r2SCAN predicts that intermetallic MoNi8 (I4/mmm, No. 139) has a mean density of states in a window of roughly ±0.4 eV centred on EF of 1.216 states/eV per atom.

PBEsol predicts that uranium iron arsenide (UFeAs2) (P4/nmm, No. 129) has a mean density of states in a window of roughly ±0.4 eV centred on EF of 1.657 states/eV per atom and a spin polarization around the Fermi energy of 10.91 %.

LAK predicts that Cl substituting for Te (Cl_Te) (site 1 of 2) in Y8PtP3Te4 (R-3m, No. 166) (x_Cl = 25%) has a mean density of states in a window of roughly ±0.4 eV centred on EF of 0.531 states/eV per atom.

optPBE-vdW gives lanthanum zinc tin germanide (La2Zn4SnGe3) (P-4m2, No. 115) a mean density of states in a window of roughly ±0.4 eV centred on EF of 0.431 states/eV per atom.

r²SCAN+D3(BJ)+SOC gives Hg substituting for Al in Zr3AlC2 MAX phase (P63/mmc) (1 in 6) a mean density of states in a window of roughly ±0.4 eV centred on EF of 0.305 states/eV per atom.

HISS predicts that Fe substituting for Ir (Fe_Ir) (next to 8 Ir and 4 Rh) in intermetallic VIr6Rh (P4/mmm, No. 123) (1/24 substitution) has a mean density of states in a window of roughly ±0.4 eV centred on EF of 0.535 states/eV per atom, a spin polarization around the Fermi energy of 2.92 %, a net spin magnetic moment per cell of 4.859 μ_B and a maximum spin magnetic moment on a single atom of 3.788 μ_B.

PBEsol predicts that FeAgCuO4 (Imma) has a mean density of states in a window of roughly ±0.4 eV centred on EF of 0.499 states/eV per atom, a spin polarization around the Fermi energy of -42.84 % and a maximum spin magnetic moment on a single atom of 1.837 μ_B.

PBEsol predicts that BaSr2TiAl2O9 (P-3m1, No. 164) (remark: doubtful: the average over energy may be far from the value at the Fermi level itself, and can even change the other way) has a mean density of states in a window of roughly ±0.4 eV centred on EF of 0.626 states/eV per atom.

r²SCAN+D3(BJ) gives ZrTa2N4 (Cmcm) a mean density of states in a window of roughly ±0.4 eV centred on EF of 0.365 states/eV per atom.

PBEsol gives a neutral Te vacancy (site 1 of 3) in Sc5SiTe5 (P-1) (33-atom cell) a mean density of states in a window of roughly ±0.4 eV centred on EF of 0.452 states/eV per atom.

r²SCAN+rVV10 predicts that Re substituting for Mo in TaMoSi (P-62m) (1 in 9) has a mean density of states in a window of roughly ±0.4 eV centred on EF of 0.294 states/eV per atom.

HSE06 gives Sr substituting for La (Sr_La) (10-fold site) in intermetallic La3Ir2 (R-3, No. 148) (x_Sr = 5.56%) a mean density of states in a window of roughly ±0.4 eV centred on EF of 0.591 states/eV per atom.

PBEsol predicts that the neutral Y vacancy (V_Y) (next to 4 Bi and 2 S) in yttrium bismuth sulfide (Y5Bi4S) (I4/m, No. 87) (30-site supercell) has a mean density of states in a window of roughly ±0.4 eV centred on EF of 0.268 states/eV per atom.

r2SCAN gives Hf substituting for Au (Hf_Au) in B11 TiAu (P4/nmm, No. 129) (1/16 substitution) a mean density of states in a window of roughly ±0.4 eV centred on EF of 0.674 states/eV per atom.

HISS predicts that cobalt nickel germanide (CoNi6Ge4) (P3m1, No. 156) has a mean density of states in a window of roughly ±0.4 eV centred on EF of 0.334 states/eV per atom.

SG4 gives phi-AgIn2 (I4/mcm) (remark: doubtful: the k-mesh, or the interpolation on it, may be too coarse) a mean density of states in a window of roughly ±0.4 eV centred on EF of 0.355 states/eV per atom.

MS1 predicts that intermetallic Ta2MoIr3 (Pmc2_1, No. 26) has a mean density of states in a window of roughly ±0.4 eV centred on EF of 0.577 states/eV per atom.

PBEsol gives nickel platinum silicide (NiPt3Si4) (Pm, No. 6) a mean density of states in a window of roughly ±0.4 eV centred on EF of 0.270 states/eV per atom, a polycrystalline shear modulus in the Voigt-Reuss-Hill approximation of 81.46 GPa, a Young's modulus (Voigt–Reuss–Hill average) of 214.4 GPa, a max. Γ phonon freq. (computed cell) of 440.8 cm^-1, a NiSi–PtSi mixing energy (Pnma endmembers as reference) of -0.194 meV/atom and a Poisson's ratio (Voigt–Reuss–Hill average) of 0.316.

HSE06 gives Zn substituting for Ag in Ni3AgCu2Sn2 (P-4m2) (1 in 4) a mean density of states in a window of roughly ±0.4 eV centred on EF of 0.355 states/eV per atom.

HSE06 gives intermetallic Sr2Bi3 (Pnna, No. 52) a mean density of states in a window of roughly ±0.4 eV centred on EF of 0.236 states/eV per atom.

SCAN+rVV10 gives Nb4GeC2Sb (P-6m2) a mean density of states in a window of roughly ±0.4 eV centred on EF of 0.432 states/eV per atom.

r2SCAN gives intermetallic Ag2AuIn (Imm2, No. 44) (remark: doubtful) a mean density of states in a window of roughly ±0.4 eV centred on EF of 0.286 states/eV per atom.

HSE06 gives Pb substituting for As (Pb_As) (site 2 of 3) in strontium platinum copper arsenide (Sr2PtCu3As4) (P-4m2, No. 115) (x_Pb = 12.5%) a mean density of states in a window of roughly ±0.4 eV centred on EF of 0.276 states/eV per atom.

r2SCAN gives SrCaIrAuIn4 (P1, No. 1) a mean density of states in a window of roughly ±0.4 eV centred on EF of 0.431 states/eV per atom and a Sr2IrAuIn4–Ca2IrAuIn4 mixing energy (Amm2 endmembers as reference) of 4.824 meV/atom.